DFT results

Task: estimate the DFT-r2SCAN result for Y2SnS [R3m].
Answer: mean Bader charge (Y) 1.55 e, mean Bader charge (Sn) -1.36 e and mean Bader charge (S) -1.74 e

Task: estimate the r2SCAN+rVV10 result for Rb3AgI2 [I4/mmm].
Answer: mean Bader charge (Rb) 0.80 e, mean Bader charge (Ag) -0.74 e and mean Bader charge (I) -0.83 e

Q: What does DFT-r2SCAN give for Ir1 La4 Sn8 [No. 25]?
A: The mean Bader charge (La) is 1.43 e, the mean Bader charge (Ir) is -1.51 e and the mean Bader charge (Sn) is -0.53 e.

Q: What does DFT-r2SCAN give for Sr1 Y4 Zn5 [No. 123]?
A: The mean Bader charge (Sr) is 1.23 e, the mean Bader charge (Y) is 1.48 e and the mean Bader charge (Zn) is -1.43 e.

Q: What does DFT-r2SCAN give for Mo1 Pd1 Pt1 [No. 47]?
A: The mean Bader charge (Mo) is 0.99 e, the mean Bader charge (Pd) is -0.34 e and the mean Bader charge (Pt) is -0.65 e.

Q: What does DFT-r2SCAN give for Mg1 Pd15 Sb4 [No. 123]?
A: The mean Bader charge (Mg) is 1.60 e, the mean Bader charge (Pd) is -0.28 e and the mean Bader charge (Sb) is 0.65 e.

Q: What does DFT-r2SCAN give for Au1 C1 Fe1 Sc2 [No. 123]?
A: The mean Bader charge (Sc) is 1.69 e, the mean Bader charge (Fe) is 0.25 e, the mean Bader charge (Au) is -1.74 e and the mean Bader charge (C) is -1.89 e.

Task: estimate the r2SCAN+rVV10 result for C14H17NO [No. 2].
Answer: mean Bader charge (C) 0.03 e, mean Bader charge (H) 0.06 e, mean Bader charge (O) -0.79 e and mean Bader charge (N) -0.69 e